DFT results

Task: estimate the DFT-HSE06 result for C<sub>13</sub>H<sub>18</sub>N<sub>2</sub>O<sub>2</sub>S (space group P-1, #2).
Answer: calculated lowest direct bandgap 4.63 eV and calculated electronic band gap E<sub>g</sub> with SOC included 4.63 eV

Q: What does DFT-HSE06 give for MgFeCl5 (space group C2/c)?
A: The calculated lowest direct bandgap is 3.01 eV.